Calculated properties

the (110) Ni2NbAl surface in Fm-3m, No. 225 (terminated by Ni2NbAl over Ni2NbAl) was studied in r²SCAN, where its scalar surface stress ½ Tr f (positive if tensile) equals 3.0 N/m.
Within r²SCAN+rVV10 with HSE06 band edges, F on Se's site in LaBi3Se6 in P21/m (site 2e at 0.97 0.25 0.11, in the growth that favours it most) (remark: further charges may be stable) is found to have a formation energy E_f of the defect with charge +1 for a Fermi level at the top of the valence band of 0.15 eV and a formation energy E_f of the defect with charge -1 for a Fermi level at the top of the valence band of 2.71 eV.
Within r²SCAN+rVV10, Mn2TeSe3 in Pm is found to have an atomic volume of 22.2 A^3/atom.
Within r²SCAN+U, the (010) Bi2Fe2Ga2O9 surface in Pbam, No. 55 (terminated by Bi over 2 O and Ga) is found to have a Bi surface-atom displacement along the outward normal, referenced to the slab center of -0.12 Å.
Within r²SCAN+U, the (001) KBaFeO3 surface in Cmce, No. 64 (terminated by O over Ba, from the bulk band edges) is found to have an E_vac − E_VBM of 4.40 eV.
Substitutional Tb on the Mo site in MoTeO6 in R-3, No. 148 (chemical potential limit: equilibrium with host decomposition phases) was studied in r²SCAN with HSE06 band edges, where its formation energy E_f of the defect with charge +3 for a Fermi level at the top of the valence band equals 0.77 eV, its formation energy E_f of the defect with charge +2 for a Fermi level at the top of the valence band equals 2.58 eV, its formation energy E_f of the defect with charge +1 for a Fermi level at the top of the valence band equals 3.90 eV, its formation energy E_f of the defect with charge -2 for a Fermi level at the top of the valence band equals 9.23 eV and its formation energy E_f of the defect with charge -3 for a Fermi level at the top of the valence band equals 10.56 eV.
Within r²SCAN+rVV10 with HSE06 band edges, interstitial Zn in HgZn2Se3 in Cc (in the growth that favours it most) (remark: further charges may be stable) is found to have a defect formation energy with E_F halfway between the VBM and CBM of 1.52 eV.
Substitutional Tb on the Ba site in barium tetragermanate-type BaSi4O9 in P321, No. 150 (in the growth environment that most promotes this defect) was studied in r²SCAN with HSE06 band edges, where its formation energy E_f of the defect with charge +1 for a Fermi level at the top of the valence band equals -1.48 eV, its formation energy E_f of the defect with charge 0 for a Fermi level at the top of the valence band equals 3.20 eV and its formation energy E_f of the defect with charge -1 for a Fermi level at the top of the valence band equals 9.78 eV.